Simulation summary

Crystal	Symmetry	Method	Lattice thermal conductivity in its best direction at 300 K by the Boltzmann equation in r2SCAN [W/(m K)]
NaSrAs	No. 189	DFT (r2SCAN)	3.06
RhSbTe	P213	DFT (r2SCAN)	16.22